Computed values

| crystal | space group | system | functional | remark | result |
|---|---|---|---|---|---|
| AlRu | Pm-3m, #221 | [211] tensile deformation with full transverse and shear relaxation | r²SCAN | run without spin, though a magnetic state lies lower at the highest stress | lowest phonon frequency at 10% tensile strain (small-supercell wavevectors, translational modes excluded, negative if imaginary) 2.20 THz; lowest phonon frequency at 12.5% tensile strain (small-supercell wavevectors, translational modes excluded, negative if imaginary) 1.36 THz |
| Ir | Fm-3m, #225 | one-dimensional strain normal to (111), laterally clamped | r²SCAN | past the first instability in r2SCAN | lowest phonon frequency at 9% tensile strain (small-supercell wavevectors, translational modes excluded, negative if imaginary) -1.14 THz; lowest phonon frequency at 15% tensile strain (small-supercell wavevectors, translational modes excluded, negative if imaginary) -2.97 THz |